Computed values

Formula, Space group, Theory, Result
MgPt₈Rh₂, "C2/m, No. 12", r2SCAN, mean Bader basin volume V_Bader of Mg 4.8 Å^3; mean Bader basin volume V_Bader of Rh 13.6 Å^3; mean Bader basin volume V_Bader of Pt 16.6 Å^3
Ni₆Si₄Zr, "P6̄m2, No. 187", r2SCAN, mean Bader basin volume V_Bader of Zr 13.4 Å^3; mean Bader basin volume V_Bader of Ni 11.9 Å^3; mean Bader basin volume V_Bader of Si 11.8 Å^3